Calculated properties

Q: What does rev-vdW-DF2 give for the reaction cyclo[C(CHC)CHCHCHCH]* → CHCHCHC(CH)CHC* on Rh(111) precovered with 4.0 CO per nm² (1.01 nm² cell)?
A: The C–C separation in the transition state of the bond undergoing scission is 2.00 angstrom, the ν‡ (magnitude of the imaginary frequency, fixed slab) is 467 1/cm, the Bader charge on the adsorbate in the transition state (net) is -0.42 e and the zero-point energy correction to the forward activation energy is -0.08 eV.

Q: What does ωB97X-D3(BJ) give for the transition state of the gas-phase protolysis Pt(CH3)3Cp + HCOOH → Pt(HCOO)(CH3)2Cp + CH4 (singlet pathway)?
A: The length of the forming H–C bond is 1.43 angstrom and the Mayer bond order of the developing hydrogen–carbon bond is 0.43.

Task: estimate the transition-state theory on rev-vdW-DF2//r2SCAN+rVV10 result for (1,3-cyclohexadiene)(p-cymene)ruthenium adsorbed on Cu2O(100) with 5.6 bridging OH/nm² (model of native copper oxide) (1.43 nm² surface unit cell) (remark: not checked against measurements; crowded by its periodic images).
Answer: Arrhenius activation energy for molecular desorption (250 °C) 0.91 eV, log10 of the first-order rate constant for molecular desorption in s⁻¹ at 150 °C 7.4, log10 of the first-order rate constant for molecular desorption in s⁻¹ at 250 °C 9.5, log10 of the first-order rate constant for molecular desorption in s⁻¹ at 350 °C 10.9 and log10 of the first-order rate constant for molecular desorption in s⁻¹ at 450 °C 11.9

Q: What does r2SCAN with HSE06 band edges give for a cobalt-on-indium substitution in ordered In0.125Al0.875N in Cm (alloy with ordered site occupancies) (remark: a further charge may be stable; this method missed its lab check)?
A: The most positive stable charge is 2 e and the lowest charge state that is stable is -1 e.

Q: What does r²SCAN give for O_i defect in an MIM stack, Pt(111)/a-ZrO2/Pt(111) (d = 1.1 Å from the electrode's outermost plane, interface 1, 9.9×10¹³ cm^-2) (remark: one site in one model; not checked against measurements)?
A: The formation energy with EF at the electrode Fermi level, relative to O2 molecules is -1.52 eV.

Q: What does r2SCAN+rVV10 give for one Li atom on free-standing monolayer 1H-MoS2 with two S vacancies, one in each face and as close as they can be (at the transition state for passing through) (remark: the path crosses beside the opening)?
A: The deformation energy, E_def, of the 2D sheet is 2.23 eV.

Q: What does r²SCAN give for an O atom (bonded to 1 In and 3 Zn; 3.02 Å from the defect) at interstitial H (charge -1; as H on metal; nearest metals Zn at 1.6 Å, In at 2.0 Å, Zn at 2.8 Å, Zn at 3.5 Å and Zn at 3.6 Å) in amorphous phase of In-Ga-Zn-O with 2:1:2 cation stoichiometry (remark: such values missed their lab check; a learned potential made the glass; usually not the lowest form at this charge)?
A: The ¹⁷O C_Q is 1.28 MHz and the asymmetry parameter η of the electric field gradient tensor is 0.85.

Q: What does ωB97X-D3(BJ) give for gaseous ZrCl3(acac) (name: (acetylacetonato)trichlorozirconium)?
A: The narrowest Cl–Zr–O angle is 88 degrees, the largest ∠Cl–Zr–O is 165 degrees and the θ(O–Zr–O) is 77 degrees.

Task: estimate the rev-vdW-DF2 result for interstitial F in the subsurface of Si-terminated CoSi2(111) (2.0 F atoms/nm², lowest-energy site within 2.58 Å below the surface) (remark: this method missed its lab check on pure metals; the thin clean slab is slightly more stable with its upper planes slid).
Answer: energy change on inserting one F atom into the solid from gaseous HF with evolution of ½ H2 gas (negative if energy is released) 2.39 eV and energy difference ΔE with respect to F at the surface adsorption site 3.55 eV

Q: What does PBE0-D3(BJ) give for the gas-phase reaction Ti(MeCp)Et3 → Ti(MeCp)Et2 + Et?
A: The bond dissociation enthalpy at 298 K is 202.3 kJ/mol and the molar reaction entropy Δ_rS_m at 298 K and 1 bar is 180 J/(mol K).

Q: What does HSE06 on r2SCAN geometries give for Zn-doped GaAs (F-43m, 6.25% of Ga sites substituted, 1.4×10²¹ cm⁻³) (periodic dopants in the neutral charge state, lattice vectors of the r2SCAN-relaxed undoped host, spin-orbit effects omitted) (remark: this method missed its lab check)?
A: The increase in the optical absorption threshold energy is 0.618 eV, the m*h,opt is 0.428 m₀ and the ħω_p is 2.10 eV.

Q: What does ωB97M-V/SMD//B3LYP-D4 give for the formation of SiH3(NH2) and SiCl(NH2)3 from HCl and Si(NH2)3(NHSiH3) in aqueous solution (undissociated solutes at 1 mol L⁻¹ in pure water, no explicit solvent molecules) (remark: checked against only a few measurements)?
A: The ΔG_rxn at 25 °C is -45.1 kJ/mol and the electronic reaction energy is -38.0 kJ/mol.